Calculated properties

Formula, Case, Method, Remark, Result
amorphous Si3N4 with 4.3 NH2 and 4.3 NH per nm², "reaction [C5H7O2]* + MoO2Br2 → Br* + [C5H7O2]MoO2Br at a full inhibitor layer of acetylacetone (enol) (bound by Hacac + NH2* → C5H7O2* + NH3; 3.4 per nm²), less one molecule per cell,, 1.16 nm² cell", optB88-vdW//r2SCAN+rVV10, not checked against measurements; its edge-sharing tetrahedra may be unusually reactive; one patch of a glass that a learned potential made; the slab has a lower form, TS energy relative to separated reactants 1.63 eV; activation barrier from the adsorbed state 2.67 eV; reaction energy from the separated reactants to the adsorbed products 0.17 eV; overall energy change of reaction from isolated reactants to isolated products 0.30 eV
hydroxylated m-ZrO2(-111) with 4.5 bridging OH/nm², "reaction O-[C4H12NSi]* + Zr(NMe2)4 → O-Zr(NMe2)3* + [C4H12NSi]NMe2* (Zr(NMe2)4 = tetrakis(dimethylamido)zirconium) at a full inhibitor layer of bis(dimethylamino)dimethylsilane (bound by SiMe2(NMe2)2 + H* → SiC4H12N* + C2H7N; 2.3 per nm²), 1.33 nm² cell", rev-vdW-DF2//r2SCAN+rVV10, "not checked against measurements; from a constrained structure, not a true saddle; the reference layer relaxed to a lower form", TS energy relative to separated reactants 3.54 eV; activation barrier from the adsorbed state 4.08 eV
"model native oxide of W: a-WO3, 4.1 OH nm⁻²", "reaction O-H* + HfCl4 → O-HfCl3* + HCl at a full inhibitor layer of (dimethylamino)trimethylsilane (bound by SiMe3(NMe2) + H* → SiC3H9* + C2H7N; 2.7 per nm²), less one molecule per cell,, 1.46 nm² cell", optB88-vdW//r2SCAN+rVV10, "not checked against measurements; from a constrained structure, not a true saddle; one patch of a glass that a learned potential made", "TS energy relative to separated reactants 0.51 eV; activation barrier from the adsorbed state 1.72 eV; shift of the transition-state energy by the inhibitor, inhibited less uninhibited surface, each at its best site 1.29 eV"
hydrogenated amorphous silicon carbide (SiC:H) with 42% H (modelled as Si40C44H60), "reaction Si-C + HF → Si-F + H-C of one molecule with one Si-C bond, at one 1.91 Å bond picked for a low product, with the attacked Si bonded to 1 H and 3 C, and the leaving C to 1 H and 3 Si at angles of 101°, 103° and 131° to the bond", PBE0-D3(BJ) on r2SCAN+rVV10 geometries, "barely checked against measurements; the glass is a bond-switching model; probably about 0.2 eV too low, to judge by coupled cluster on molecules", barrier height ΔE‡ relative to the infinitely separated molecule and glass 1.32 eV; E_act with respect to the molecule's most favorable state next to the bond 1.53 eV
BPSG dielectric containing three boron and two phosphorus atoms per 14 silicon atoms (represented by Si28B6P4O75), "reaction Si-O + H2O → Si-OH + H-O of one molecule with one Si-O bond, at one 1.61 Å bond picked as typical, with the attacked Si bonded to 4 O, and the leaving O to 2 Si at an angle of 144° to the bond", r2SCAN on r2SCAN+rVV10 geometries, "barely checked against measurements; the glass is a bond-switching model; probably about 0.2 eV too low, to judge by coupled cluster on molecules", barrier height ΔE‡ relative to the infinitely separated molecule and glass 1.49 eV
amorphous HfO2 surface bearing 6.7 OH groups per nm², "reaction Hf(NMe2)4 → HfC8H24N4(H)* (in which the surface's O-H bond parts, with what it took from the surface in brackets; Hf(NMe2)4 = tetrakis(dimethylamido)hafnium) at a full inhibitor layer of (diethylamino)trimethylsilane (bound by SiMe3(NEt2) + H* → SiC3H9* + C4H11N; 2.5 per nm²), less one molecule per cell,, 1.19 nm² cell", r2SCAN+rVV10, not checked against measurements; one patch of a glass that a learned potential made, "TS energy relative to separated reactants -0.73 eV; activation barrier from the adsorbed state 0.31 eV; shift of the transition-state energy by the inhibitor, inhibited less uninhibited surface, each at its best site 1.72 eV"
bare TiN(100), "reaction RuO4 → RuO4* (between the inhibitors) at a full inhibitor layer of benzotriazole (bound by benzotriazole → C6H4N3* + ½ H2; 5.0 per nm²), less one molecule per cell,, 1.78 nm² cell", optB88-vdW//r2SCAN+rVV10, not checked against measurements; the top may be a constrained point on the way into the layer, TS energy relative to separated reactants 0.24 eV
amorphous SiO2 surface bearing 4.1 OH groups per nm², "reaction O-H* + AlMe3 → O-AlMe2* + CH4 (AlMe3 = trimethylaluminium) at a full inhibitor layer of (dimethylamino)trimethylsilane (bound by SiMe3(NMe2) + H* → SiC3H9* + C2H7N; 2.8 per nm²), 1.45 nm² cell", HSE06-D3(BJ)//r2SCAN+rVV10, not checked against measurements; one patch of a glass that a learned potential made; the slab has a lower form, "TS energy relative to separated reactants 0.59 eV; activation barrier from the adsorbed state 1.20 eV; shift of the transition-state energy by the inhibitor, inhibited less uninhibited surface, each at its best site 1.47 eV; reaction energy from the separated reactants to the adsorbed products -1.51 eV; overall energy change of reaction from isolated reactants to isolated products -1.63 eV"
clean W(110), "reaction MoCl5 → MoCl4* + Cl* at a full inhibitor layer of aniline (bound by aniline → C6H6N* + ½ H2; 2.0 per nm²), less one molecule per cell,, 1.48 nm² cell", optB88-vdW//r2SCAN+rVV10, not checked against measurements, "TS energy relative to separated reactants -6.37 eV; activation barrier from the adsorbed state 0.17 eV; shift of the transition-state energy by the inhibitor, inhibited less uninhibited surface, each at its best site -0.38 eV; reaction energy from the separated reactants to the adsorbed products -6.62 eV"
bare Mo(110), "reaction Mo(PhEt)2 → C16H19Mo* + H* (by C-H scission; Mo(PhEt)2 = bis(ethylbenzene)molybdenum) at a full inhibitor layer of butanal (bound by butanal → C4H7O* + ½ H2; 5.9 per nm²), 1.54 nm² cell", rev-vdW-DF2//r2SCAN+rVV10, not checked against measurements; an unconfirmed saddle, "TS energy relative to separated reactants 2.62 eV; activation barrier from the adsorbed state 3.19 eV; shift of the transition-state energy by the inhibitor, inhibited less uninhibited surface, each at its best site 5.70 eV"
clean Co(0001), "reaction Ru(EtCp)2 → C14H17Ru* + H* (by C-H scission; Ru(EtCp)2 = bis(ethylcyclopentadienyl)ruthenium) at a full inhibitor layer of ethanol (bound by EtOH → C2H5O* + ½ H2; 5.4 per nm²), less one molecule per cell,, 1.47 nm² cell", rev-vdW-DF2//r2SCAN+rVV10, not checked against measurements; an unconfirmed saddle; the reference layer relaxed to a lower form, "TS energy relative to separated reactants 0.91 eV; activation barrier from the adsorbed state 1.38 eV; shift of the transition-state energy by the inhibitor, inhibited less uninhibited surface, each at its best site 1.30 eV"
amorphous Al2O3 surface bearing 7.2 OH groups per nm², "reaction [C5H9O2]* + MoO2Cl2 → Cl* + [C5H9O2]MoO2Cl* at a full inhibitor layer of pivalic acid (bound by tBuCOOH + OH* → C5H9O2* + H2O; 3.6 per nm²), 1.11 nm² cell", r2SCAN+rVV10, not checked against measurements; a higher saddle may lie on the way; an unconfirmed saddle; one patch of a glass that a learned potential made; the slab has a lower form, TS energy relative to separated reactants 1.76 eV; activation barrier from the adsorbed state 2.08 eV
clean Ru(0001), "reaction [C4H7O2]* + HfCp(NMe2)3 → NMe2* + [C4H7O2]Hf(C5H5)(NMe2)2* (HfCp(NMe2)3 = (cyclopentadienyl)tris(dimethylamido)hafnium) at a full inhibitor layer of butanoic acid (bound by nPrCOOH → C4H7O2* + ½ H2; 6.3 per nm²), 1.57 nm² cell", r2SCAN+rVV10, "not checked against measurements; a surface atom is drawn up, over an unknown barrier; from a constrained structure, not a true saddle", TS energy relative to separated reactants 11.52 eV; activation barrier from the adsorbed state 12.15 eV
"Cu native-oxide surrogate, Cu2O(100) with 5.6 bridging OH per square nanometer", "reaction O-H* + MoCl5 → O-MoCl4* + HCl at a full inhibitor layer of aniline (bound by aniline + OH* → C6H6N* + H2O; 4.2 per nm²), less one molecule per cell,, 1.43 nm² cell", optB88-vdW//r2SCAN+rVV10, not checked against measurements; an unconfirmed saddle, "TS energy relative to separated reactants -0.50 eV; shift of the transition-state energy by the inhibitor, inhibited less uninhibited surface, each at its best site 1.23 eV"
amorphous TiO2 with 4.1 OH per nm², "reaction O-H* + Ru(EtCp)2 → O-Ru(EtCp)* + EtCpH (Ru(EtCp)2 = bis(ethylcyclopentadienyl)ruthenium) at a full inhibitor layer of 3-hexyne (bound by hexyne + H* → C6H11*; 2.7 per nm²), less one molecule per cell,, 1.46 nm² cell", HSE06-D3(BJ)//r2SCAN+rVV10, not checked against measurements; an unconfirmed saddle; one patch of a glass that a learned potential made, "TS energy relative to separated reactants 1.34 eV; activation barrier from the adsorbed state 2.51 eV; shift of the transition-state energy by the inhibitor, inhibited less uninhibited surface, each at its best site 1.00 eV"
bare Cu(111), "reaction [C2H3O2]* + Ru(EtCp)2 → EtCp* + [C2H3O2]Ru(EtCp)* (Ru(EtCp)2 = bis(ethylcyclopentadienyl)ruthenium) at a full inhibitor layer of acetic acid (bound by AcOH → C2H3O2* + ½ H2; 6.7 per nm²), 1.48 nm² cell", r2SCAN+rVV10, "not checked against measurements; a surface atom is drawn up, over an unknown barrier; from a constrained structure, not a true saddle", TS energy relative to separated reactants 4.16 eV; activation barrier from the adsorbed state 4.67 eV
Si(111) with one Cl on each top Si atom, "etch step Cl(g) → Cl (on the site's own Si), with the surface's Si-Si and Si-Si (the named bond) parted (the first reaction of Cl• near the Si-Si back bond of (*Si)2SiCl2; once the site has reacted with 1 Cl2), 1.15 nm² cell", rev-vdW-DF2//r2SCAN+rVV10, r2SCAN+rVV10 missed its lab check on barriers; an adsorbed atom starts beneath the surface; another bond may react more easily; includes the strain of a crowded layer; semilocal DFT tends to lower or remove radicals' barriers; without the halogen atom's spin-orbit coupling, TS energy relative to separated reactants -0.35 eV
organosilicate glass (SiCOH) with two methyl groups to three Si (modelled as Si27C18O45H54), "reaction Si-CH3 + CH3OH → Si-OCH3 + CH4 of one molecule with one Si-CH3 bond, at one 1.84 Å bond picked for a low transition state and for a low product, with the attacked Si bonded to 3 O and 1 C, and the leaving C to 3 H and 1 Si at angles of 109°, 112° and 112° to the bond", r2SCAN+rVV10, "barely checked against measurements; the glass is a bond-switching model; probably about 0.2 eV too low, to judge by coupled cluster on molecules", barrier height ΔE‡ relative to the infinitely separated molecule and glass 1.39 eV; E_act with respect to the molecule's most favorable state next to the bond 2.00 eV
amorphous HfAl2O5, "reaction Al-O + H2O → Al-OH + H-O of one molecule with one Al-O bond, mean over 2 typical bonds", rev-vdW-DF2 on r2SCAN+rVV10 geometries, "barely checked against measurements; a learned potential made the glass; probably about 0.2 eV too low, to judge by coupled cluster on molecules; the search is unsure in glasses with a metal; many such bonds gave no path; the molecule may have easier ways to react; at some sites the attacked bond doesn't fully break; at some sites a higher saddle may lie on the way; at some sites it includes a lasting rearrangement of the glass", barrier height ΔE‡ relative to the infinitely separated molecule and glass 1.34 eV
bare C54-TiSi2(001), "reaction AcOH → OAc* + H* (by O-H scission, with further changes of bonds; AcOH = acetic acid), 1.57 nm² cell", optB88-vdW//r2SCAN+rVV10, r2SCAN+rVV10 missed its lab check on barriers; its electronic state is in doubt; other bonds change too; the slab has a lower form, TS energy relative to separated reactants -1.25 eV
a-SiO_x with x = 1.75 (simulation cell: Si40O70), "reaction Si-O + NH3 → Si-NH2 + H-O of one molecule with one Si-O bond, at one 1.63 Å bond picked for a low transition state, with the attacked Si bonded to 4 O, and the leaving O to 2 Si at an angle of 137° to the bond", rev-vdW-DF2 on r2SCAN+rVV10 geometries, "barely checked against measurements; the glass is a bond-switching model; probably about 0.2 eV too low, to judge by coupled cluster on molecules", barrier height ΔE‡ relative to the infinitely separated molecule and glass 0.39 eV; E_act with respect to the molecule's most favorable state next to the bond 1.02 eV
hydrogenated amorphous silicon carbonitride (SiCN:H) with 21% H (modelled as Si46N32C26H28), "reaction Si-H + HF → Si-F + H2 of one molecule with one Si-H bond, at one 1.49 Å bond picked as typical, with the attacked Si bonded to H at 1.49, N at 1.87, C at 1.88 and C at 1.98 Å, and the leaving H to 1 Si", PBE0-D3(BJ) on r2SCAN+rVV10 geometries, "barely checked against measurements; the glass is a bond-switching model; this glass's gap and easiest reactions may be those of defects; probably about 0.2 eV too low, to judge by coupled cluster on molecules", barrier height ΔE‡ relative to the infinitely separated molecule and glass 1.28 eV; E_act with respect to the molecule's most favorable state next to the bond 1.72 eV
amorphous SiCN:H dielectric whose H atomic fraction is 39% (represented by Si36N22C28H54), "reaction Si-N + H2 → Si-H + H-N of one molecule with one Si-N bond, at one 1.77 Å bond picked for a low product, with the attacked Si bonded to 1 H, 1 N and 2 C, and the leaving N to 1 H and 2 Si at angles of 114° and 121° to the bond", r2SCAN+rVV10, "barely checked against measurements; the glass is a bond-switching model; probably about 0.2 eV too low, to judge by coupled cluster on molecules", barrier height ΔE‡ relative to the infinitely separated molecule and glass 2.16 eV; E_act with respect to the molecule's most favorable state next to the bond 2.24 eV